{"compound": "Al1 Ir1", "space_group": "Pm-3m", "system": "Zn diffusing by the vacancy mechanism, substituting for Ir, as a complex with a vacant Ir site", "method": "PBEsol on r2SCAN geometries", "remark": "the same calculation in r2SCAN missed its lab check; an upper bound", "E_a for diffusion at constant c_v [eV]": 4.62}
{"compound": "WC (tungsten carbide)", "space_group": "P-6m2", "system": "La diffusing by the vacancy mechanism, substituting for W, as a complex with a vacant W site", "method": "RPBE on r2SCAN geometries", "remark": "the same calculation in r2SCAN missed its lab check; may not be converged with the cell's size", "E_a for diffusion at constant c_v [eV]": 2.42}
{"compound": "Al1 Os1", "space_group": "Pm-3m", "system": "Si diffusing by the vacancy mechanism, Si substituting for Os together with an Os vacancy as the initial state, whose lowest-energy solute-vacancy complex places Si on an Al site", "method": "PBEsol on r2SCAN geometries", "remark": "the same calculation in r2SCAN missed its lab check; an upper bound", "E_a for diffusion at constant c_v [eV]": 1.66}
{"compound": "TiB2", "space_group": "P6/mmm", "system": "Sn migration by the vacancy mechanism, on Ti's site, paired with a vacancy of Ti", "method": "RPBE on r2SCAN geometries", "remark": "the same calculation in r2SCAN missed its lab check; may not be converged with the cell's size; an upper bound", "E_a for diffusion at constant c_v [eV]": 4.92}
{"compound": "Nb2N", "space_group": "P-31m", "system": "Cd migration by the vacancy mechanism, on Nb's site, paired with a vacancy of Nb", "method": "RPBE on r2SCAN geometries", "remark": "the same calculation in r2SCAN missed its lab check", "E_a for diffusion at constant c_v [eV]": 2.90}
{"compound": "Ta2C (tantalum hemicarbide)", "space_group": "P-3m1", "system": "Li diffusing by the vacancy mechanism, substituting for Ta, as a complex with a vacant Ta site", "method": "PBEsol on r2SCAN geometries", "remark": "the same calculation in r2SCAN missed its lab check", "E_a for diffusion at constant c_v [eV]": 2.58}
{"compound": "Ti5Si3 (pentatitanium trisilicide)", "space_group": "P6_3/mcm", "system": "K diffusing by the vacancy mechanism, substituting for Ti, as a complex with a vacant Ti site", "method": "r2SCAN", "remark": "this method missed its lab check", "E_a for diffusion at constant c_v [eV]": 2.44}
{"compound": "Ti3SiC2", "space_group": "P63/mmc", "system": "Au migration by the vacancy mechanism, on Si's site, paired with a vacancy of Si", "method": "PBEsol on r2SCAN geometries", "remark": "the same calculation in r2SCAN missed its lab check", "E_a for diffusion at constant c_v [eV]": 0.66}
{"compound": "Al1 Sc1", "space_group": "Pm-3m", "system": "Ca diffusing by the vacancy mechanism, substituting for Sc, as a complex with a vacant Sc site", "method": "optB86b-vdW on r2SCAN geometries", "remark": "the same calculation in r2SCAN missed its lab check; the whole cell distorts, so it may depend on the cell's size; an upper bound", "E_a for diffusion at constant c_v [eV]": 1.58}
{"compound": "Al1 Mo3", "space_group": "Pm-3n", "system": "K diffusing by the vacancy mechanism, substituting for Mo, as a complex with a vacant Mo site", "method": "RPBE on r2SCAN geometries", "remark": "the same calculation in r2SCAN missed its lab check", "E_a for diffusion at constant c_v [eV]": 1.92}
{"compound": "MoP", "space_group": "P-6m2", "system": "Mn migration by the vacancy mechanism, on P's site, paired with a vacancy of P", "method": "r2SCAN", "remark": "this method missed its lab check; an upper bound", "E_a for diffusion at constant c_v [eV]": 1.83}
{"compound": "Pd2Si (palladium silicide)", "space_group": "P-62m", "system": "Li diffusing by the vacancy mechanism, substituting for Pd, as a complex with a vacant Pd site", "method": "RPBE on r2SCAN geometries", "remark": "the same calculation in r2SCAN missed its lab check; the whole cell distorts, so it may depend on the cell's size", "E_a for diffusion at constant c_v [eV]": 1.03}